Compound, Space group, System, Theory, Result
SbSe2, -, two-dimensional crystal, HSE06 hybrid DFT, E_vac − E_F 5.5 eV
RuMgO4, Pnc2, "V_Mg (q = 0) defect, 24-atom simulation cell, with respect to the elemental phases", GGA-PBEsol, formation energy E_f 6.3 eV
Cd2Zn3S2Te3, R3m, -, GGA-PBEsol, shear modulus (VRH average) 20.12 GPa; Young's modulus (Voigt–Reuss–Hill average) 53.52 GPa; elastic stiffness constant C11 81.69 GPa; elastic stiffness constant C12 37.70 GPa; elastic stiffness constant C13 34.49 GPa; elastic stiffness constant C33 96.52 GPa
PtNi4CuAl6, P4mm, "neutral Ni vacancy (site 3 of 4), 24-atom cell", AM05, density of states within about 0.4 eV of the Fermi energy 0.356 states/eV per atom
BaAgBiSe3, P21/m, "(010) surface, 6.4 Å film", WC, EA 3.5 eV
MnMgGe(100) slab, P4/nmm, film 5.7 angstroms in thickness, GGA-PBEsol, E_vac − E_F 4.1 eV
Ti2PBi, P63/mmc, "S substituting for P, 1 in 8", r2SCAN meta-GGA, cell length a 3.673 Å; lattice constant c 12.84 Å; average distance from the dopant site to its 6 nearest neighbors 2.448 Å; relative variation of the volume per atom -0.277 %
neodymium dioxide, C2/m, -, HSE06 hybrid DFT, largest local spin magnetic moment μ_spin 2.824 Bohr magnetons